DFT results

When Sr$_{2}$ScSbO$_{6}$ [No. 14] is calculated with r2SCAN, the centroid of the Sr-projected phonon DOS is 129 cm-1, the centroid of the Sc-projected phonon DOS is 301 cm-1, the centroid of the Sb-projected phonon DOS is 254 cm-1 and the centroid of the O-projected phonon DOS is 408 cm-1. When SrPbCdO$_{2}$Br$_{2}$ [No. 8] is calculated with r2SCAN, the phonon contribution to the Helmholtz free energy (T = 50 K) is 31 meV/atom, the phonon contribution to the Helmholtz free energy (T = 100 K) is 25 meV/atom, the phonon contribution to the Helmholtz free energy (T = 200 K) is 1 meV/atom, the phonon contribution to the Helmholtz free energy (T = 298 K) is -34 meV/atom, the phonon contribution to the Helmholtz free energy (T = 600 K) is -182 meV/atom and the phonon contribution to the Helmholtz free energy (T = 1000 K) is -437 meV/atom. We ran r2SCAN+rVV10 on In$_{2}$Se$_{3}$ [No. 9] (at 300 K) and found that its ω at 50% κ$_{ph}$ accumulation (100 nm grains) is 33 cm-1 and its ω at 90% κ$_{ph}$ accumulation (100 nm grains) is 73 cm-1. We ran r2SCAN on Na2ZrSe3 [C2/m] and found that its high-frequency edge of the phonon DOS is 260 cm-1, its highest Γ-point LO phonon wavenumber is 260 cm-1, its phonon band center is 140 cm-1, its Θ$_{D}$ from the first moment of the phonon DOS is 269 K, its largest phonon band gap is 0 cm-1 and its ZPE is 26.1 meV/atom. When holes in HgGa$_{4}$As$_{4}$Se [No. 160] is calculated with HSE06 + SOC, the Seebeck coefficient at 600 K and a carrier concentration of 1e+18 cm⁻³ is 506 μV K⁻¹, the Seebeck coefficient at 600 K and a carrier concentration of 1e+19 cm⁻³ is 315 μV K⁻¹, the Seebeck coefficient at 600 K and a carrier concentration of 1e+20 cm⁻³ is 154 μV K⁻¹ and the Seebeck coefficient at 600 K and a carrier concentration of 1e+21 cm⁻³ is 67 μV K⁻¹. We ran r2SCAN + SOC on holes in Rb$_{2}$Zn$_{3}$S$_{4}$ [No. 72] and found that its Seebeck coefficient at 900 K and a carrier concentration of 1e+18 cm⁻³ is 818 μV K⁻¹, its Seebeck coefficient at 900 K and a carrier concentration of 1e+19 cm⁻³ is 619 μV K⁻¹, its Seebeck coefficient at 900 K and a carrier concentration of 1e+20 cm⁻³ is 421 μV K⁻¹ and its Seebeck coefficient at 900 K and a carrier concentration of 1e+21 cm⁻³ is 222 μV K⁻¹. We ran r2SCAN on Co3MnTe4 [P-43m] and found that its centroid of the Co-projected phonon DOS is 161 cm-1, its centroid of the Mn-projected phonon DOS is 173 cm-1 and its centroid of the Te-projected phonon DOS is 107 cm-1. When holes in MgAlO(PO$_{4}$) [No. 14] is calculated with r2SCAN + SOC (remark: The holes are so heavy that they may hop rather than move in bands, which the calculation assumes), the Seebeck coefficient at 900 K and a carrier concentration of 1e+18 cm⁻³ is 836 μV K⁻¹, the Seebeck coefficient at 900 K and a carrier concentration of 1e+19 cm⁻³ is 638 μV K⁻¹, the Seebeck coefficient at 900 K and a carrier concentration of 1e+20 cm⁻³ is 439 μV K⁻¹ and the Seebeck coefficient at 900 K and a carrier concentration of 1e+21 cm⁻³ is 241 μV K⁻¹. We ran r2SCAN on Nb$_{2}$Se$_{9}$ [No. 2] and found that its Fröhlich effective mass for holes is 3.0 m_0 and its Fröhlich-model mass m* of conduction electrons is 1.5 m_0. We ran r2SCAN + SOC on free carriers (electrons) in SrZn$_{2}$O$_{3}$ [No. 71] and found that its Seebeck coefficient at 300 K and a carrier concentration of 1e+18 cm⁻³ is -341 μV K⁻¹, its Seebeck coefficient at 300 K and a carrier concentration of 1e+19 cm⁻³ is -158 μV K⁻¹ and its Seebeck coefficient at 300 K and a carrier concentration of 1e+20 cm⁻³ is -44 μV K⁻¹. When rutile NiF2 [P42/mnm] is calculated with r2SCAN+U and HSE06, the static dielectric constant κ is 5. We ran r2SCAN on Ac$_{4}$O$_{2}$S$_{3}$F$_{2}$ [No. 164] and found that its phonon contribution to the Helmholtz free energy (T = 50 K) is 37 meV/atom, its phonon contribution to the Helmholtz free energy (T = 100 K) is 33 meV/atom, its phonon contribution to the Helmholtz free energy (T = 200 K) is 16 meV/atom, its phonon contribution to the Helmholtz free energy (T = 298 K) is -12 meV/atom, its phonon contribution to the Helmholtz free energy (T = 600 K) is -138 meV/atom and its phonon contribution to the Helmholtz free energy (T = 1000 K) is -363 meV/atom. We ran HSE06 + SOC on Ag$_{9}$BS$_{6}$ [No. 1] and found that its σ/τ at zero doping and T = 900 K is 0.0067 ×10¹⁸ per Ω m s. When free carriers (electrons) in In$_{3}$AsP$_{2}$ [No. 9] is calculated with r2SCAN + SOC, the Seebeck coefficient at 600 K and a carrier concentration of 1e+18 cm⁻³ is -234 μV K⁻¹ and the Seebeck coefficient at 600 K and a carrier concentration of 1e+19 cm⁻³ is -90 μV K⁻¹. We ran r2SCAN on Zr3N4 [Fd-3m] (at 300 K) and found that its lattice contribution to the thermal conductivity is 9.1 W/m-K, its lattice thermal conductivity κ$_{l}$ in the absence of isotopic disorder is 9.2 W/m-K, its lattice thermal conductivity at a grain size of 100 nm is 5.2 W/m-K, its lattice contribution to the thermal diffusivity is 3.9 mm²/s, its volumetric heat capacity at constant volume is 2.33 MJ/(m³ K) and its heat-capacity-weighted phonon–phonon linewidth in per cent of frequency is 3.1. We ran r2SCAN on YBi(AsO$_{4}$)$_{2}$ [No. 119] (remark: without LO-TO splitting) and found that its top zone-centre optical mode is 863 cm-1.